{"compound": "C24H20N4O4", "space_group": "P-1, triclinic", "method": "r2SCAN", "non-SOC r2SCAN band gap [eV]": 2.43}
{"compound": "Sc3HfZn2", "space_group": "P4/mmm", "method": "r2SCAN", "reflectance at 450 nm [%]": 45, "reflectance at 550 nm [%]": 47, "reflectance at 633 nm [%]": 49, "reflectance at 650 nm [%]": 49}
{"compound": "Zr2LiNa3Se6", "space_group": "C2/m, monoclinic", "method": "r2SCAN", "calculated band gap [eV]": 1.54}
{"compound": "GaIrZr4", "space_group": "P4/mcc, tetragonal", "method": "r2SCAN", "worst-axis ρ0λ [×10⁻¹⁶ Ω m²]": 21.2}